First-principles data

Q: What does r2SCAN meta-GGA give for monoclinic As1 Ba2 O1 P1 Zn2 [Cm]?
A: The elastic modulus c46 is 5.2 GPa.

Q: What does r2SCAN+rVV10 give for C16H28N2NiO8 [P-1]?
A: The electron density-of-states effective mass is 16 m0, the conduction-band effective DOS at room temperature is 1.6e+21 cm^-3, the energy offset of the next same-spin conduction band is 1.18 eV, the separation between the spin-up and spin-down conduction band minima is 2.52 eV, the valence-band hole effective mass is 18 m0 and the m_h* (DOS) is 7.0 m0.

Q: What does r2SCAN+rVV10 give for orthorhombic Cs1 Li1 Np1 S3 [Cmcm]?
A: The m_e* is 5.70 m0.

Q: What does r2SCAN meta-GGA give for Mg2AgGa9 [P4/mmm]?
A: The density of states at the Fermi energy is 0.29 per eV per atom.

Task: estimate the r2SCAN meta-GGA result for tetragonal Ni5 Pt1 [P4/mmm].
Answer: mean Bader effective charge Q_B of Ni 0.08 e and mean Bader effective charge Q_B of Pt -0.39 e

Q: What does r2SCAN+rVV10 give for Am3Bi [P63/mmc]?
A: The local magnetic moment on Am is 6.90 Bohr magnetons and the local magnetic moment on Bi is -0.18 Bohr magnetons.

Q: What does r2SCAN meta-GGA give for double perovskite La2ZnIrO6?
A: The Ir 5d PDOS per atom integrated over occupied states is 6.7, the normalized first moment of the occupied Ir 5d projected density of states about the VBM is -3.44 eV, the O 2p PDOS per atom integrated over occupied states is 4.9 and the normalized first moment of the occupied O 2p projected density of states about the VBM is -3.80 eV.

Q: What does r2SCAN meta-GGA give for tetragonal Co1 La1 Rh1 Si2 [I-4m2]?
A: The atomic volume is 17 Å^3/atom.